Within DFT (r2SCAN), a Zn atom (bonded to 4 O; 3.84 Å from the defect) at an O vacancy holding one H (charge +1; as H on metal; the missing O was bonded to 1 Ga and 2 Zn; nearest metals Zn at 1.7 Å, Zn at 1.9 Å, Ga at 2.4 Å, Zn at 2.8 Å and Zn at 2.8 Å) in amorphous oxide of Ga and Zn in the atomic ratio 1:5 (remark: not checked against measurements; a learned potential made the glass; without the cell's charged background, about 0.2 eV higher per unit of positive charge; with the core hole its sign may differ) is found to have a Zn 1s XPS binding energy shift (initial-state approximation) referenced to the mean of all Zn sites in the defect-free film of -0.33 eV and an initial-state Zn 1s core-level binding energy shift relative to the same atom in the defect-free structure of -0.04 eV.
Within DFT (r2SCAN), a Zn atom (bonded to 4 O; 3.36 Å from the defect) at an O vacancy holding one H (charge -1; as H on metal; the missing O was bonded to 4 Zn; nearest metals Zn at 1.7 Å, Zn at 1.8 Å, Zn at 1.9 Å, Zn at 2.1 Å and Zn at 3.2 Å) in amorphous oxide of In and Zn in the atomic ratio 1:5 (remark: not checked against measurements; a learned potential made the glass; it may ionize in a larger cell; metals trap two of the electrons, and in HSE06 such forms are almost never as stable as charge +1; without the cell's charged background, about 0.2 eV higher per unit of positive charge; with the core hole its sign may differ) is found to have a Zn 1s XPS binding energy shift (initial-state approximation) referenced to the mean of all Zn sites in the defect-free film of -0.17 eV and an initial-state Zn 1s core-level binding energy shift relative to the same atom in the defect-free structure of -0.05 eV.
A Zn atom (bonded to 4 O; 3.79 Å from the defect) at an O vacancy holding one H (charge +1; as H on metal; the missing O was bonded to 3 In and 2 Zn; nearest metals Zn at 1.9 Å, In at 2.1 Å, In at 2.5 Å, In at 2.7 Å and Zn at 2.7 Å) in amorphous oxide of In and Zn in the atomic ratio 1:2 was studied in DFT (r2SCAN) (remark: not checked against measurements; a learned potential made the glass; without the cell's charged background, about 0.2 eV higher per unit of positive charge; with the core hole its sign may differ), where its Zn 1s XPS binding energy shift (initial-state approximation) referenced to the mean of all Zn sites in the defect-free film equals -0.26 eV and its initial-state Zn 1s core-level binding energy shift relative to the same atom in the defect-free structure equals -0.07 eV.
A Zn atom (bonded to 4 O; 3.88 Å from the defect) at an O vacancy with one H 3.0 Å away (charge -1; as H on metal; the missing O was bonded to 1 In and 3 Zn; the metals nearest to the vacant site are Zn at 1.4 Å, Zn at 1.5 Å, In at 2.1 Å, Zn at 2.5 Å and Zn at 3.2 Å) in amorphous oxide of In and Zn in the atomic ratio 1:3 was studied in DFT (r2SCAN) (remark: not checked against measurements; a learned potential made the glass; it may ionize in a larger cell; metals trap two of the electrons, and in HSE06 such forms are almost never as stable as charge +1; without the cell's charged background, about 0.2 eV higher per unit of positive charge; with the core hole its sign may differ), where its Zn 1s XPS binding energy shift (initial-state approximation) referenced to the mean of all Zn sites in the defect-free film equals -0.01 eV and its initial-state Zn 1s core-level binding energy shift relative to the same atom in the defect-free structure equals -0.20 eV.
Within DFT (r2SCAN), a Zn atom (bonded to 4 O; 2.77 Å from the defect) at an O vacancy (charge +2; the missing O was bonded to 1 In and 2 Ga; nearest metals Ga at 2.0 Å, In at 2.6 Å, Zn at 2.8 Å, Ga at 2.8 Å and Ga at 3.2 Å) in reduced-density amorphous InGaZnO4 (ρ = 5.24 g cm⁻³) (remark: not checked against measurements; a learned potential made the glass; includes a lasting rearrangement of the glass; without the cell's charged background, about 0.2 eV higher per unit of positive charge; with the core hole its sign may differ) is found to have a Zn 1s XPS binding energy shift (initial-state approximation) referenced to the mean of all Zn sites in the defect-free film of 0.16 eV and an initial-state Zn 1s core-level binding energy shift relative to the same atom in the defect-free structure of 0.24 eV.